free-standing TiO2(101) thin film (rutile, P42/mnm, 6 cation layers), 2×1 periodicity, each surface with 1 × (3 O swapped for 2 N) per 50 Å² cell | r2SCAN+rVV10 (remark: not checked against measurements) | average N–cation bond length for N coordinated by 4 cations in the film interior 2.02 angstrom | mean Bader charge on N with 4 cation neighbors, film interior -1.49 e